Computed values

| formula | space group | system | method | remark | result |
|---|---|---|---|---|---|
| (100)-oriented tetragonal TbIrSi3 surface | I4mm, No. 107 | TbIrSi3 termination above TbIrSi3 | DFT (r2SCAN) | - | surface energy 1.33 J/m2 |
| (001)-oriented tetragonal RbSn2Br5 surface | I4/mcm, No. 140 | half a layer of Rb termination above 2 Br, from the bulk band edges | hybrid DFT (HSE06) | - | electron affinity 2.34 eV |
| monoclinic Ba(BF4)2 | C2/m, No. 12 | Na_Ba | hybrid DFT (HSE06) | further charges may be stable | transition level above valence band (0/-1) 1.08 eV; transition level below conduction band (0/-1) 9.54 eV |
| (110)-oriented stannite Cu2CdSnTe4 surface | - | Cu2Te2 termination above CdSnTe2 | r²SCAN+rVV10 | - | work function 5.27 eV |
| monoclinic SrAs2O4 | C2/m, No. 12 | - | r²SCAN+rVV10 | - | layer electron affinity 1.84 eV; layer thickness between outermost nuclei 5.61 Å; layer spacing in the crystal 8.91 Å; shortest contact between layers 3.51 Å |
| (100)-oriented cubic ordered InSb0.25As0.75 surface | P-43m, No. 215 | half a layer of As termination above 2 In | r²SCAN+rVV10 | - | outer atoms move out from slab middle (As) 0.02 Å |
| BaPtCd2 | Cmcm | (001) surface, ending in Cd over BaPt | DFT (r2SCAN) | - | outer atoms move out from slab middle (Cd) -0.14 Å |
| tetragonal Ba2GeSb4S10 | P42/mbc, No. 135 | Va_Ge, under the most favorable growth conditions for the defect | r²SCAN+rVV10 with HSE06 band edges | - | formation energy with Fermi level at valence band top (charge +2) 0.12 eV; formation energy with Fermi level at valence band top (charge 0) 1.34 eV; formation energy with Fermi level at valence band top (charge -2) 2.97 eV; formation energy with Fermi level at valence band top (charge -4) 4.68 eV |
| hexagonal GaTe | P63/mmc, No. 194 | - | hybrid DFT (HSE06) | - | calculated layer band gap 2.24 eV |
| tetragonal GeV4Se8 | I-4m2, No. 119 | - | DFT (r2SCAN) | - | volume 21.6 Å³/atom |
| CaRu2Ge2 | I4/mmm | (101) surface, ending in Ge over Ru | DFT (r2SCAN) | - | tensile surface stress averaged over directions 0.1 N/m |
| BaP10 | Cmc21 | interstitial H | hybrid DFT (HSE06) | - | transition level above valence band (+1/-1) 1.61 eV; transition level below conduction band (+1/-1) 0.33 eV |